According to r2SCANh, pyrite-type platinum diantimonide in Pa-3, cubic has a Debye temperature θ<sub>D</sub> of 312 K. In experiments on PtSb2 (Pa-3), the Debye temperature is 325 K (single crystal, 300 K, calorimetric, approximate, n-type, n = 2.26e18 cm-3 at 77 K, heat capacity).

At the PBE0 level, PdGa in P213 shows a Debye temperature θ<sub>D</sub> of 319 K.

According to B3LYP, hcp Y in P63/mmc has a Debye temperature θ<sub>D</sub> of 250 K. When it is measured, the Debye temperature is 214 K (hexagonal).

At the r2SCAN level, Al3 Pd2 Sm1 in P6/mmm, hexagonal shows a Debye temperature θ<sub>D</sub> of 391 K.

According to r2SCAN0, Al in Fm-3m has a Debye temperature θ<sub>D</sub> of 540 K. When it is measured, the Debye temperature is 394 K (fcc, mean value).

At the PBE0 level, rock-salt rubidium iodide shows a Debye temperature θ<sub>D</sub> of 109 K. In the lab, it shows a Debye temperature of 103 K.

According to r2SCANh, dimanganese silicate olivine has a Debye temperature θ<sub>D</sub> of 531 K. As measured, it has a Debye temperature of 535 K (300 K, from elastic constants, derived from measured elastic moduli at T).

At the B3LYP level, InN (indium mononitride) shows a Debye temperature θ<sub>D</sub> of 403 K. As measured, it has a Debye temperature of 660 K (wurtzite, calorimetric, calorimetry).

At the B3LYP level, ζ-Fe2N-type vanadium hemicarbide shows a Debye temperature θ<sub>D</sub> of 711 K. When VC0.5 (alloy, orthorhombic, Pbcn) is measured, the Debye temperature is 490 K (calorimetric).

According to r2SCAN0, Si (elemental silicon) has a Debye temperature θ<sub>D</sub> of 676 K. Measurements on it find a Debye temperature of 658 K (value at 0 K).

According to r2SCAN0, Eu (europium) in Im-3m, cubic has a Debye temperature θ<sub>D</sub> of 131 K. As measured, Eu (phase not stated) has a Debye temperature of 118 K (low-temperature limit (0 K)).

At the HSEsol level, CoPS<sub>3</sub> (cobalt thiophosphate) in C2/m, monoclinic shows a Debye temperature θ<sub>D</sub> of 291 K.